Crystal, Space group, System, Method, Remark, Result
GeSi₃C₃Sn, "Pmm2, No. 25", "V_{C}⁰ (3-fold site), 32-atom host supercell, chemical potentials taken from the elemental phases", PBE+D3(BJ), doubtful: it includes the strain energy of another functional's geometry, formation energy 1.90 eV
body-centered cubic Ag₃PO₄, -, -, PBE, -, theoretical band gap 0.16 eV
Ti₂AuCu(110) surface, "P4mm, No. 99", film 4.5 angstroms in thickness, PBEsol, -, density of states within about 0.2 eV of the Fermi level 1.191 states/eV per atom
Li₃Al₂(0001) surface, "R3̄m, No. 166", film 18.8 angstroms in thickness, PBE, -, mean distance to the nearest neighbour 2.713 Å; distance between the film's outermost nuclei 17.64 Å; shortest distance between two atoms 2.680 Å
In₂AlAs₂Sb(100) surface, "Imm2, No. 44", film 6.5 angstroms in thickness, HSE06+D3(BJ), -, theoretical band gap 0.90 eV
SrPdZnSi₂(100) surface, "I4̄m2, No. 119", film 6.4 angstroms in thickness, PBE, -, work function 3.80 eV
LiC, "Immm, No. 71", "Ga_{C}, substitution level 1/16", HSE06@PBE, -, theoretical gap between filled and empty levels 1.445 eV; net spin moment of the cell 1 μB; largest spin moment on one atom 0.186 μB
CoPdGeSi(110) surface, "P4mm, No. 99", film 7.0 angstroms in thickness, LDA, -, density of states within about 0.2 eV of the Fermi level 0.663 states/eV per atom
In₄Se₂TeS, -, nanosheet, PET-OMat-S (machine-learned potential), doubtful: the cell and its end members may not have kept one structure, energy of mixing from In2SeS and In2SeTe as such sheets -3.745 meV/atom
MgCdSTe, "P3m1, No. 156", "Cu_{Mg}, at a (0001) biaxial strain of +1% (ordered structure's axes), site fraction 1/9", PBE, doubtful, net spin moment of the cell 0.997 μB
monoclinic ZrO₂(001) surface, "P2₁/c, No. 14", film 7.8 angstroms in thickness, PBE, -, ionization energy 6.86 eV
In₄AlP₂As₃(112̄0) surface, "R3m, No. 160", film 6.4 angstroms in thickness, PBE, -, ionization energy 5.14 eV
In₄GaAs₅(100) surface, "Imm2, No. 44", film 8.6 angstroms in thickness, RPBE, -, ionization energy 4.84 eV
Ge₄S₂TeSe, "Pm, No. 6", -, HSE06, -, theoretical widest gap near the Fermi level 1.103 eV; theoretical gap between filled and empty levels 1.103 eV
NbPdSi, Pnma, "(001) surface, 3.7 Å film", PBEsol, -, density of states within about 0.2 eV of the Fermi level 0.733 states/eV per atom
Mn₂Sb(100) surface, "P4/nmm, No. 129", film 9.7 angstroms in thickness, PBEsol, not the ground state, mean distance to the nearest neighbour 2.507 Å; distance between the film's outermost nuclei 7.844 Å; shortest distance between two atoms 2.347 Å
wurtzite InN, -, "Pb_{In}, substitution level 1/18", r2SCAN, -, substitution energy 1.96 eV
Pt₅S₄Se₆, "P1, No. 1", "V_{Pt}⁰ (site 4 of 5), 30-atom host supercell, chemical potentials taken from the elemental phases", optB88-vdW, doubtful: it includes the strain energy of another functional's geometry, formation energy 2.45 eV
Pt₅Au₃Ag₂, "P1, No. 1", -, r2SCAN, doubtful: it includes the strain energy of another functional's geometry, energy of mixing from Au4Ag and Pt4Ag in the C2/m structure 33.59 meV/atom
Sr2HfZrO6, I4/m, -, PBE, without LO-TO splitting, highest zone-center phonon 790 cm⁻¹
TiAgAl2, P4/mmm, "(110) surface, 8.1 Å film", PBE, -, density of states within about 0.2 eV of the Fermi level 0.680 states/eV per atom
WHf₃S₅Se₃, "Pm, No. 6", -, SevenNet-l3i5 (machine-learned potential), doubtful: it includes the strain energy of another functional's geometry, formation energy -1.11 eV per atom
Mg₅Se₂Te₃, "C2/m, No. 12", "V_{Mg}⁰ (site 3 of 3), supercell of 40 atoms", r2SCAN, "doubtful: the moment doesn't fit the electron count, so bands are partly filled on this k-mesh", net spin moment of the cell 0.777 μB; largest spin moment on one atom 0.075 μB
SiSn(112̄0) surface, "R3̄m, No. 166", 4.2-Å-thick slab passivated with hydrogen, PBE, -, distance between the film's outermost nuclei other than H 2.305 Å; shortest distance between two atoms other than H 2.369 Å